First-principles data

SnIn9Mg2 (P4/mmm) by r2SCAN => absorption of a small sphere in water (400 to 700 nm) 3.4 μm²/μm³, absorption of a small sphere in water (700 to 1350 nm) 0.86 μm²/μm³
Zn3Ag3Mg (P63/m) by r2SCAN => absorption of a small sphere in water (400 to 700 nm) 14 μm²/μm³, absorption of a small sphere in water (700 to 1350 nm) 1.7 μm²/μm³
Os2U (Fd-3m) by r2SCAN => absorption of a small sphere in water (400 to 700 nm) 10 μm²/μm³, absorption of a small sphere in water (700 to 1350 nm) 2.7 μm²/μm³
Ga2In5 (P-1) by r2SCAN => absorption of a small sphere in water (400 to 700 nm) 5.7 μm²/μm³, absorption of a small sphere in water (700 to 1350 nm) 1.5 μm²/μm³
NiCu4 (R-3m) by r2SCAN => absorption of a small sphere in water (400 to 700 nm) 22 μm²/μm³, absorption of a small sphere in water (700 to 1350 nm) 3.5 μm²/μm³
Ga8Pt3Pd2 (Cmmm) by r2SCAN => absorption of a small sphere in water (400 to 700 nm) 19 μm²/μm³, absorption of a small sphere in water (700 to 1350 nm) 4.3 μm²/μm³
NiPr (Cmcm) by r2SCAN => absorption of a small sphere in water (400 to 700 nm) 14 μm²/μm³, absorption of a small sphere in water (700 to 1350 nm) 4.8 μm²/μm³
Rh7La4P6 (Im-3m) by r2SCAN => absorption of a small sphere in water (400 to 700 nm) 16 μm²/μm³, absorption of a small sphere in water (700 to 1350 nm) 5.9 μm²/μm³
BiAu2Y2 (P4/mbm) by r2SCAN+rVV10 => absorption of a small sphere in water (400 to 700 nm) 18 μm²/μm³, absorption of a small sphere in water (700 to 1350 nm) 4.3 μm²/μm³
BiCuPd2 (P4/mmm) by r2SCAN => absorption of a small sphere in water (400 to 700 nm) 17 μm²/μm³, absorption of a small sphere in water (700 to 1350 nm) 4.0 μm²/μm³
Au3MgBa2Ge4 (P-4m2) by r2SCAN => absorption of a small sphere in water (400 to 700 nm) 19 μm²/μm³, absorption of a small sphere in water (700 to 1350 nm) 7.7 μm²/μm³
Ga5Ag2Ca (Immm) by r2SCAN => absorption of a small sphere in water (400 to 700 nm) 11 μm²/μm³, absorption of a small sphere in water (700 to 1350 nm) 3.0 μm²/μm³
In2Rh4La3 (C2/m) by r2SCAN => absorption of a small sphere in water (400 to 700 nm) 15 μm²/μm³, absorption of a small sphere in water (700 to 1350 nm) 5.6 μm²/μm³
Au4AgCa5 (P4/mmm) by r2SCAN => absorption of a small sphere in water (400 to 700 nm) 41 μm²/μm³, absorption of a small sphere in water (700 to 1350 nm) 6.8 μm²/μm³
ZnAgY (P63/mmc) by r2SCAN => absorption of a small sphere in water (400 to 700 nm) 37 μm²/μm³, absorption of a small sphere in water (700 to 1350 nm) 4.4 μm²/μm³
Ni2Hf3Sc (Pmc21) by r2SCAN => absorption of a small sphere in water (400 to 700 nm) 13 μm²/μm³, absorption of a small sphere in water (700 to 1350 nm) 4.5 μm²/μm³
CoMgYLa2 (P4/mmm) by r2SCAN => absorption of a small sphere in water (400 to 700 nm) 22 μm²/μm³, absorption of a small sphere in water (700 to 1350 nm) 6.0 μm²/μm³
CeCr2Al20 (Fd-3m) by r2SCAN => absorption of a small sphere in water (400 to 700 nm) 11 μm²/μm³, absorption of a small sphere in water (700 to 1350 nm) 2.5 μm²/μm³
SnLa2Si2 (Cmmm) by r2SCAN => absorption of a small sphere in water (400 to 700 nm) 15 μm²/μm³, absorption of a small sphere in water (700 to 1350 nm) 5.2 μm²/μm³
BeAu (P213) by r2SCAN => absorption of a small sphere in water (400 to 700 nm) 19 μm²/μm³, absorption of a small sphere in water (700 to 1350 nm) 2.7 μm²/μm³
Zr2Hf (P-62m) by r2SCAN => absorption of a small sphere in water (400 to 700 nm) 11 μm²/μm³, absorption of a small sphere in water (700 to 1350 nm) 3.9 μm²/μm³
PtPd9Sc2 (P4/mmm) by r2SCAN => absorption of a small sphere in water (400 to 700 nm) 12 μm²/μm³, absorption of a small sphere in water (700 to 1350 nm) 5.0 μm²/μm³
Pd2MnSc (Fm-3m) by r2SCAN => absorption of a small sphere in water (400 to 700 nm) 25 μm²/μm³, absorption of a small sphere in water (700 to 1350 nm) 7.7 μm²/μm³
Al2Cr3V (P4mm) by r2SCAN => absorption of a small sphere in water (400 to 700 nm) 9.7 μm²/μm³, absorption of a small sphere in water (700 to 1350 nm) 3.7 μm²/μm³
InNiMg2 (P63/mmc) by r2SCAN => absorption of a small sphere in water (400 to 700 nm) 13 μm²/μm³, absorption of a small sphere in water (700 to 1350 nm) 5.2 μm²/μm³
ZrZnGa (P63/mmc) by r2SCAN => absorption of a small sphere in water (400 to 700 nm) 12 μm²/μm³, absorption of a small sphere in water (700 to 1350 nm) 4.8 μm²/μm³
Pd3Sr4Ge (Pmm2) by r2SCAN => absorption of a small sphere in water (400 to 700 nm) 24 μm²/μm³, absorption of a small sphere in water (700 to 1350 nm) 8.4 μm²/μm³
Sn2AuLa (Immm) by r2SCAN => absorption of a small sphere in water (400 to 700 nm) 13 μm²/μm³, absorption of a small sphere in water (700 to 1350 nm) 5.4 μm²/μm³
Sc2WIr5B2 (P4/mbm) by r2SCAN => absorption of a small sphere in water (400 to 700 nm) 11 μm²/μm³, absorption of a small sphere in water (700 to 1350 nm) 3.3 μm²/μm³
CrMo14V (P4/mmm) by r2SCAN => absorption of a small sphere in water (400 to 700 nm) 9.2 μm²/μm³, absorption of a small sphere in water (700 to 1350 nm) 4.1 μm²/μm³
Ni5Y2Si4 (Fmmm) by r2SCAN => absorption of a small sphere in water (400 to 700 nm) 18 μm²/μm³, absorption of a small sphere in water (700 to 1350 nm) 8.4 μm²/μm³
Zr2Ir3Al (P63/mmc) by r2SCAN => absorption of a small sphere in water (400 to 700 nm) 12 μm²/μm³, absorption of a small sphere in water (700 to 1350 nm) 3.8 μm²/μm³